With harmonic transition-state theory on RPBE//rev-vdW-DF2, we obtain for the reaction CH3OH* → CH3* + OH* on Mo(321) precovered with 1.8 acac per nm² (1.67 nm² cell, acac: acetylacetonate) (remark: the layer has a lower arrangement that the search missed; the program warned about an electronic state) a log10 of the forward rate coefficient in s⁻¹ at 200 °C of 5.4, a log10 of the forward rate coefficient in s⁻¹ at 300 °C of 6.8, a log10 of the forward rate coefficient in s⁻¹ at 400 °C of 7.8 and a log₁₀(k_−1/s⁻¹), reverse step, per site with θ = 1 for each reacting adsorbate, T = 300 °C of -11.7.